Formula & Space group & System & Functional & Remark & Result & measured \\
\hline
Fe3InCd2 & P4/mmm, no. 123 & - & PBEsol & - & Young's modulus (Hill average) 122.5 GPa; elastic constant C11 209.1 GPa; elastic constant C12 47.29 GPa; elastic constant C13 94.54 GPa; elastic constant C33 144.3 GPa; elastic constant C44 69.22 GPa & - \\
TaNbCo4 & P-3m1, no. 164 & - & r2SCAN & doubtful: the cells may be in different spin or electronic states, so their differences needn't come from the stated change & Young's modulus (Hill average) 140.8 GPa & - \\
zirconium tin carbide (Zr2SnC) & P63/mmc, no. 194 & on the lattice of Zr2GeC & PBEsol & - & Young's modulus (Hill average) 283.8 GPa; elastic constant C11 316.2 GPa; elastic constant C12 128.0 GPa; elastic constant C13 158.2 GPa; elastic constant C33 366.5 GPa; elastic constant C44 146.6 GPa & unstrained Zr2SnC (211 MAX phase, P63/mmc): Young's modulus 178 GPa \\
CoPd4Zn & P4/mmm, no. 123 & - & PBEsol & - & Young's modulus (Hill average) 183.2 GPa; elastic constant C11 293.2 GPa; elastic constant C12 106.8 GPa; elastic constant C13 176.8 GPa; elastic constant C33 232.0 GPa; elastic constant C44 106.7 GPa & - \\
Co5Pt4Ni & Pmmm, no. 47 & - & PBEsol & - & Young's modulus (Hill average) 316.1 GPa; Poisson's ratio (Hill average) 0.288; longitudinal speed of sound in a polycrystal 5.226 km/s; transverse speed of sound in a polycrystal 2.852 km/s; elastic Debye temperature 408.3 K & - \\
SnVS2Se2 & P-3m1, no. 164 & - & rVV10 & - & Young's modulus (Hill average) 51.70 GPa; elastic constant C11 108.0 GPa; elastic constant C12 37.94 GPa; elastic constant C13 18.67 GPa; elastic constant C33 37.96 GPa; elastic constant C44 11.27 GPa & - \\
TaMnIrNi & Pmmm & - & PBEsol & - & Young's modulus (Hill average) 328.3 GPa; Poisson's ratio (Hill average) 0.269; longitudinal speed of sound in a polycrystal 5.160 km/s; transverse speed of sound in a polycrystal 2.901 km/s; elastic Debye temperature 407.2 K & - \\
MoCo & Pm-3m, no. 221 & - & r2SCAN & not the ground state; doubtful & Young's modulus (Hill average) 135.1 GPa & - \\
MnWN2 & P63/mmc, no. 194 & - & PBEsol & - & Young's modulus (Hill average) 472.2 GPa; elastic constant C11 614.8 GPa; elastic constant C12 180.8 GPa; elastic constant C13 148.7 GPa; elastic constant C33 639.2 GPa; elastic constant C44 144.2 GPa & - \\
NaPbSeF & P4/nmm, no. 129 & - & PBEsol & doubtful: the cell is unstable against strain in DFT & Young's modulus (Hill average) 32.11 GPa; Poisson's ratio (Hill average) 0.387; longitudinal speed of sound in a polycrystal 3.113 km/s; transverse speed of sound in a polycrystal 1.336 km/s; elastic Debye temperature 162.9 K & - \\